Simulation summary

Formula; Symmetry; System; Method; Remark; Result
Ba3ScNb2O9; P-3m1; neutral Sc-on-Nb antisite, 45-atom cell, from the pure elements; r²SCAN; -; E_f -2.9 eV
(100)-oriented orthorhombic barium zinc oxysulfide surface; Pca21; 6.2 Å thick layer; HSEsol; doubtful: differences from other cells or methods may come from unequal k-meshes, smearings or other settings; calculated minimum direct band gap 3.290 eV
monoclinic Fe4S4SeTe3; Cm; -; PBEsol+DMFT; -; calculated band gap 0.0 eV
(001)-oriented orthorhombic Hf2MgO5 surface; Cmcm; 5.2 Å thick layer; HSE06@PBE; -; calculated minimum direct band gap 5.229 eV
hexagonal C3Mo5N4Ta2; P-6m2; -; PET-MAD-S 1.6 (machine-learned potential); -; "arithmetic mean of the Voigt and Reuss shear moduli 139.1 GPa; VRH-averaged elastic modulus E 354.2 GPa; elastic stiffness coefficient c11 456.0 GPa; elastic stiffness coefficient c12 154.5 GPa; elastic stiffness coefficient c13 149.3 GPa; elastic stiffness coefficient c33 525.8 GPa"
InGa3N2As2; R3m; C substituting for N (next to 3 Ga and 1 In), 1 in 8; SCAN+rVV10; -; calculated energy separation between the highest filled and lowest empty states 0.000 eV
orthorhombic Cu2GeSeTe2; Imm2; -; vdW-DF-C09; doubtful: it includes the strain energy of another functional's geometry; E_form 0.0 eV per atom
rhombohedral sodium hexachloropalladate; R-3; two-dimensional structure, 3 layers thick; DFT-LDA; -; IP 7.9 eV
tetragonal AsSe3Y4; I4/mmm; P on the Se site (PSe) (site 1 of 2), 1 out of 12; r²SCAN; -; substitution energy E_sub 0.0 eV
tetragonal LaSiZn; I-4m2; -; r²SCAN+SOC; -; near-Fermi-level density of states (DOS, window half-width ≈ 0.2 eV) 0.573 states/eV per atom
SrMg2Zn2; I4/mmm; (100) surface, 6.6 Å film; GGA-PBEsol; -; electron work function 3.3 eV
tetragonal Al2Co2RhRuTi2; P-4m2; -; WC; -; magnetic moment 0.0 μB per atom
Sr2TiO3F2; P4/nmm; (100) surface, 5.6 Å film; HSE12s; -; E_vac − E_CBM 1.8 eV
monoclinic Cd2S3Zn; Cc; -; r²SCAN; -; E_form -0.9 eV per atom
monoclinic Al4Ge2Mg2Rh; C2/m; neutral Ge-site vacancy (VGe), supercell of 36 atoms; SCAN; -; near-Fermi-level density of states (DOS, window half-width ≈ 0.4 eV) 0.256 states/eV per atom
monoclinic Mg2SSeTe6Zn6; Cm; -; HSE; -; average nearest-neighbor distance around Mg (CN = 4) 2.629 Å